FeCo3PdNi3 (space group P-4m2) (+1.2% uniaxial strain along [001]) was studied in GGA-PBEsol, where its net magnetization equals 1.22 μ_B/atom. Within GGA-PBE, zinc-blende chromium phosphide is found to have a net magnetization of 1.17 μ_B/atom. alpha-iron(III) fluoride (+3% biaxial strain in the (0001) plane) was studied in DFT-LDA (remark: doubtful: it relaxed to a cell whose proportions differ from the given one's by over 8%), where its net magnetization equals 0.00 μ_B/atom. Within GGA-PBE, Ti10CrSb5 (space group I422) is found to have a net magnetization of 0.00 μ_B/atom. LuFe₃B₄O₁₂ (space group R32, #155) was studied in PBE+U, where its net magnetization equals 0.25 μ_B/atom. Within r2SCAN meta-GGA, copper peroxide (space group Fd3̄m, #227) (at 8 GPa) is found to have a net magnetization of 0.33 μ_B/atom. NiO (space group P63/mmc) was studied in r2SCAN meta-GGA, where its net magnetization equals 0.00 μ_B/atom. Within DFT-LDA, RhCo₁₁ (space group Pmm2, #25) (at 5 GPa) is found to have a net magnetization of 1.40 μ_B/atom. Fe3AlB (space group Pm-3m) (on the lattice of Fe3AlC) was studied in GGA-PBEsol, where its net magnetization equals 0.78 μ_B/atom. Within GGA-PBEsol, a sheet of vanadium diselenide (+1% uniaxial strain along a shortest lattice vector, other dimensions held) (remark: not the ground state; doubtful) is found to have a net magnetization of 0.10 μ_B/atom. rutile-type cobalt(II) fluoride (-3.6% biaxial strain in the (001) plane, other dimensions held) was studied in GGA-PBE, where its net magnetization equals 0.00 μ_B/atom. Within PBE+U, CoZnO₂ (space group Cm, #8) is found to have a net magnetization of 0.00 μ_B/atom. Within r2SCAN meta-GGA, Li₄RuCo₃O₈ (space group R3̄m, #166) is found to have a net magnetization of 0.81 μ_B/atom. Within PBE+U, Ba₃CdCrO₆ (space group R3̄c, #167) is found to have a net magnetization of 0.00 μ_B/atom. Within GGA-PBEsol, TiMnSi2 (space group P21) is found to have a net magnetization of 0.12 μ_B/atom. CaCu5-type GdCo₅ (-3% uniaxial strain along [0001]) was studied in LAK, where its net magnetization equals 2.57 μ_B/atom. In experiments on unstrained GdCo5 (CaCu5 type, P6/mmm), the saturation moment per atom is 0.267 μB (4.2 K).